Computed values

diffusion of the Ti self-interstitial along the (011) twin boundary in C54 TiSi2, axis convention a < b < c (shortest to longest) by RPBE (remark: not checked against measurements) → E_seg relative to the same defect in bulk TiSi2 (negative = bound) -1.59 eV
the gas-phase ion-pair formation e⁻ + PMe2Ph → PMe2⁺ + Ph⁻ + e⁻ by PBE0-D3(BJ)//ωB97X-D3(BJ) (remark: not checked against measurements) → thermochemical onset at 0 K 10.52 eV
isolated Mo(ads) on biaxially strained Cu(100) (ε = −3%, compressive) by RPBE (remark: the same calculation in r2SCAN+rVV10 missed its lab check on metal adatoms) → adatom binding energy relative to the free atom (negative = bound) -2.187 eV
gaseous CoCl(CO)2⁻, anion of: dicarbonylchlorocobalt by ωB97M-V//ωB97X-D3(BJ) (remark: spin-contaminated) → spin multiplicity of the ground state 2
single gas-phase pair of neutral Rb and Tc atoms, collision treated classically, repulsive wall only, lowest state found, as a function of relative translational energy by scalar-relativistic PBE0 (remark: not checked against measurements) → momentum-transfer cross section at 100 eV 4.76 Å², momentum-transfer cross section at 300 eV 3.04 Å², momentum-transfer cross section at 1000 eV 1.66 Å², momentum-transfer cross section at 3000 eV 0.862 Å²
Hacac adsorbed on Mo(111), Hacac: acetylacetone (enol) by RPBE//rev-vdW-DF2 (remark: the same calculation in rev-vdW-DF2 missed its lab check) → ΔE_ads (negative for stable adsorption) -0.76 eV, formation energy E_f with respect to gaseous CH4, H2O and H2 5.36 eV
O⁺ fragment ion production via e⁻ + WO2(OH) → WO(OH) + O⁺ + 2e⁻ in the gas phase by B2GP-PLYP-D3(BJ)//ωB97X-D3(BJ) (remark: not checked against measurements) → thermochemical onset at 0 K 21.04 eV
monoclinic HfO2 in P21/c, Sc on Hf's site, charge -1, atom: O with 2 Hf at 2.02 to 2.10 Å and 1 Sc at 2.06 Å, 2.1 Å from the defect by PBEsol ΔSCF on r2SCAN geometries (remark: such values missed their lab check) → O 1s BE shift referenced to the same crystallographic site in the pristine host -0.54 eV, ΔE_B(O 1s) relative to the perfect-crystal O site average -0.77 eV
gaseous TaCl3(OH), name: trichloro(hydroxo)tantalum by ωB97M-V without VV10//ωB97X-D3(BJ) (remark: not checked against measurements) → average static electronic dipole polarizability 13.3 Å3
In2O3 in the amorphous phase, In atom (bonded to 5 O; 3.22 Å from the defect) at interstitial H (charge -1; as a hydroxyl; nearest metals In at 2.6 Å, In at 2.7 Å, In at 3.0 Å, In at 3.1 Å and In at 3.2 Å) by r²SCAN (remark: not checked against measurements; a learned potential made the glass; it may ionize in a larger cell; metals trap two of the electrons, and in HSE06 such forms are almost never as stable as charge +1; includes a lasting rearrangement of the glass; without the cell's charged background, about 0.2 eV higher per unit of positive charge; with the core hole its sign may differ) → initial-state In 1s core-level shift (CLS) from the mean In binding energy in the defect-free film -0.28 eV, initial-state In 1s core-level shift (CLS) from the same atom's binding energy in the pristine structure -0.34 eV
clean W(100), one impact of a neutral 8 eV He atom, normal impact, in-plane distance from the aim point 0.53 Å for outermost-layer W and 1.73 Å for W at depth 1.5 Å, sample at 0 K, depths referenced to the topmost host atom, negative outward by r2SCAN molecular dynamics (remark: one trajectory, not a mean) → projectile depth in the 20.3 fs snapshot -1.62 Å, projectile depth in the 23.9 fs snapshot -2.06 Å, projectile depth in the 27.4 fs snapshot -2.51 Å, projectile depth in the 30.8 fs snapshot -2.97 Å, projectile depth in the 34.2 fs snapshot -3.43 Å
interfacial H in the Ir(111)/Ti-TiN(111) coincidence interface (Ti-terminated TiN), 1 solute per 1.02 nm², 16:13 surface unit cell match, twist angle 13.9°, TiN strain 0.8% and 0.8% by GGA-PBEsol (remark: not checked against measurements; an idealized interface, with no sites tried inside the TiN) → solute binding energy at the most stable site relative to an interstitial site in bulk Ir, negative if bound -0.76 eV
the gas-phase dissociative ionization e⁻ + In(OiPr) → In⁺ + OiPr + 2 e⁻ by ωB97M-V//ωB97X-D3(BJ) (remark: not checked against measurements) → thermochemical onset at 0 K 9.20 eV
tetragonal rutile SnO2, oxygen–tin divacancy (Vac_O–Vac_Sn), charge -1, spin 1/2, about C1 symmetry, nucleus: Sn with 6 O at 2.06 to 2.09 Å, 3.58 Å from the atom with the most spin by PBEsol on HSE06 geometries (remark: the isotropic part lacks core polarization) → a_iso(¹¹⁹Sn) 36.1 MHz, anisotropic part (A∥ − a)/2 of the ¹¹⁹Sn hyperfine interaction -0.84 MHz
wurtzite GaN:Sc with 41.7% cation substitution and Sc columns running along the c axis, σ = 0, Ga28Sc20N48 supercell by r2SCAN+rVV10 (remark: not checked against measurements) → k_t^2 13.1 %
an isolated pair of neutral Ag and Sb atoms, lowest electronic state found, head-on collision, by centre-of-mass energy by scalar-relativistic LDA (remark: not checked against measurements) → minimum approach distance at an energy of 1 eV 1.953 Å, minimum approach distance at an energy of 3 eV 1.866 Å, minimum approach distance at an energy of 10 eV 1.694 Å, minimum approach distance at an energy of 30 eV 1.482 Å, minimum approach distance at an energy of 100 eV 1.223 Å, minimum approach distance at an energy of 300 eV 0.974 Å
polar orthorhombic (Pca21) Hf0.5Zr0.5O2 with Lu on 12.5% of the cation sites and Ta on 12.5% of the cation sites, σ = 0, Hf12Zr12Lu4Ta4O64 SQS (one configuration), homogeneous P reversal through Pbcm, O anions traversing the metal planes by HSE06 on r2SCAN+rVV10 geometries (remark: not checked against measurements) → ferroelectric switching energy barrier 172.1 meV per formula unit
gas-phase reaction CH2CHCCH → CHCHCCH + H by a collision-limit estimate on ωB97M-V//PBE0-D3(BJ) with Lindemann falloff (remark: not checked against measurements) → log10 of the upper-bound first-order rate constant (s⁻¹) at 300 °C under 100 Pa of N2 -26.2
oxygen vacancy near the a-HfO2/a-In3GaZn2O8 interface, 0.7 Å from interface 2 in a-In3GaZn2O8, coordinated by 1 Hf and 3 In by HSE (remark: one site in one model; this method missed its lab check) → A_iso(115In) of the atom with the highest spin population, q = +1 6297.3 MHz
V_O with added S near the a-Al2O3/a-InGaZnO4 interface, 0.6 Å from interface 1 on the amorphous Al2O3 side by HSE (remark: one site in one model) → integrated spin density in charge state 0 0.00 Bohr magnetons, shortest bond distance from the S atom, to a neighbouring Al, charge state 0 2.342 Å, q_IAO(S), charge state 0 -0.43 e
reactant complex of the gas-phase protolysis Al(CH3CH(CH3)O)(CH3)2 + HCOOH → Al(CH3CH(CH3)O)(HCOO)(CH3) + CH4, singlet state by ωB97M-V//ωB97X-D3(BJ) (remark: not checked against measurements) → H − H(separated reactants) at 298 K -74.0 kJ mol⁻¹
2H-MoS2 (space group P63/mmc) with V replacing 4.17% of the Mo atoms (7.7×10²⁰ cm⁻³), periodically doped layered bulk, dopants neutral, r2SCAN+rVV10 cell kept as before doping by r2SCAN+rVV10 (remark: not checked against measurements) → direction-averaged linear strain of the lattice at zero stress -0.219 %, c-axis strain ε_c for an unconstrained cell -0.890 %, strain ⊥ c expected on cell optimisation 0.116 %, solute lattice expansion coefficient (linear strain per solute number density) -2.85 Å3, calculated bandgap shift caused solely by the dopants' lattice strain -0.050 eV
CH3CH(CH3)NC(ads) → CH3CH(CH2)NC(ads) + H(ads) on the Ni(111) surface by RPBE//rev-vdW-DF2 (remark: not checked against measurements) → ΔE_rxn (species adsorbed separately) 0.83 eV
polar orthorhombic (Pca21) HfO2 with Sr on 3.12% of the cation sites and compensating vacancies on 1.56% of the O sites, (111) film at +3% biaxial strain, one quasi-random Hf31SrO63 cell, uniform polarization reversal with the polar and spacer layers swapping roles by HSE06 on r2SCAN+rVV10 geometries → calculated bandgap (at the transition state) 5.47 eV